DFT results

* Q³ α-cristobalite SiO2(101) surface (4.9 SiOH nm⁻²), band of the Si-O stretch of OH bonded to Si (mixed with the bend of OH bonded to Si; motion of the slab's own bonds; 5 modes per cell) at the reacting site before the step O-H* + RuCp2 → O-Ru(C5H5)* + CpH, computational cell 1.6 nm² in area: rev-vdW-DF2 mean bond distance of the stretching bonds 1.644 angstrom